At the HSE06-D3(BJ)//r2SCAN+rVV10 level, the reaction O-H* + HfCpCl3 → O-Hf(C5H5)Cl2* + HCl (HfCpCl3 = trichloro(cyclopentadienyl)hafnium) on native oxide of tungsten, modeled as amorphous WO₃ with 4.1 OH per nm² (A = 1.46 nm² per cell) (remark: r2SCAN+rVV10 missed its lab check on barriers; a lower path may exist; one patch of a glass that a learned potential made) shows an activation barrier (from the adsorbed state) of 0.71 eV and a transition-state energy (relative to the separated reactants) of -0.63 eV.